transition-state theory on ωB97M-V//r2SCAN+rVV10 gives the reaction Ru(EtCp)2 → Ru(EtCp)* + EtCp* (Ru(EtCp)2 = bis(ethylcyclopentadienyl)ruthenium) on hydroxylated (-111) surface of monoclinic HfO2 with terminal and bridging OH coverages of 2.3 and 2.3 nm⁻², respectively (supercell area 1.31 nm², p_gas = 10 Pa) (remark: r2SCAN+rVV10 missed its lab check on sticking probabilities; with estimated vibrations) a log10 of the rate constant from the adsorbed state in s⁻¹ at 250 °C of -14.4.